When the band of the O-H stretch of OH bonded to Si (2 modes per cell) at the reacting site before the step O-H* + SiMe3(NMe2) → O-SiMe2(NMe2)* + CH4 on amorphous SiO2 with 4.1 OH per nm² (1.5 nm² cell) is calculated with r2SCAN+rVV10 (remark: one small patch, and a learned potential made the glass), the mean length of the bonds involved in the stretch is 0.959 Å and the Cartesian interatomic force constant along the bond is 50.8 eV/Å². When the band of the symmetric N-H stretch of hydrogen-bonded NH2 bonded to Si (the lower in wavenumber of 2 such; 2 modes per cell) at the reacting site after the step N-MoF5* + N2H4 → N-MoF4(NHNH2)* + HF (earlier: MoF6 binds at N-H and loses F as HF; one surface proton had also moved) on β-Si3N4(0001) with 6.0 NH2 and 6.0 NH per nm² (1.5 nm² cell) is calculated with rev-vdW-DF2 (remark: the product may have lower forms), the mean length of the bonds involved in the stretch is 1.025 Å. We ran rev-vdW-DF2 on the band of the antisymmetric Si-Cl stretch of Cl bonded to Si (one mode per cell) at the reacting site after the step SiH2Cl2(g) → SiHCl2* + H* (at two neighbouring top atoms (bare Si and bare Si)) on H-terminated Si(111) (apart from the reaction site) (in-plane cell area of 1.2 nm²) (remark: the product may have lower forms) and found that its mean length of the bonds involved in the stretch is 2.072 Å. We ran r2SCAN+rVV10 on the band of the Ge-H stretch of GeH bonded to three Ge (3 modes per cell) at the reacting site before the step O-H* + HfCl4 → O-HfCl3* + HCl on Ge(100)-(2×1) with coadsorbed OH and H (one pair per dimer, all OH along one edge of the dimer row) (in-plane cell area of 1.3 nm²) and found that its mean length of the bonds involved in the stretch is 1.539 Å and its Cartesian interatomic force constant along the bond is 15.2 eV/Å².